Calculated properties

According to PBEsol, the L12 Fe3Pt (111) surface (8.5 Å thick film) has a DOS near EF (about ±0.2 eV) of 1.214 states/eV per atom, a degree of spin polarisation around EF of -59.40 % and a largest single-site spin moment (m_max) of 2.779 Bohr magnetons.
At the PBE level, the face-centered cubic Li (001) surface (8.6 Å thick film) shows a DOS near EF (about ±0.2 eV) of 0.526 states/eV per atom.
At the LDA level, the (11-20) surface of MnMoN2 (space group P63/mmc) (4.2 Å film) shows a DOS near EF (about ±0.2 eV) of 0.774 states/eV per atom and a degree of spin polarisation around EF of -1.24 %.
According to r2SCAN+rVV10, a (10-11) film of Ni3S2 (about 12 Å thick, with Al for the outermost Ni) has a DOS near EF (about ±0.2 eV) of 0.510 states/eV per atom.
At the PW91 level, the (110) surface of rock-salt TiN (space group Fm-3m) (5.9 Å film) shows a DOS near EF (about ±0.2 eV) of 0.490 states/eV per atom.
According to PBEsol, RhAl3 (space group Pm-3m) has a DOS near EF (about ±0.2 eV) of 0.309 states/eV per atom and an average band velocity magnitude at EF of 6.262 10⁵ m/s.
According to optB88-vdW, Nb2CN (space group P-6m2) has a DOS near EF (about ±0.2 eV) of 0.495 states/eV per atom and an average band velocity magnitude at EF of 3.685 10⁵ m/s.
At the PBE level, the SrZn2Ag (110) surface (space group P4/mmm) (12.1 Å thick film) shows a DOS near EF (about ±0.2 eV) of 0.496 states/eV per atom.